First-principles data

ReO3-type tungsten trioxide by r²SCAN => enthalpy of formation -2.28 eV per atom; vs expt.: formation enthalpy = -2.18 eV/atom (ReO3 type)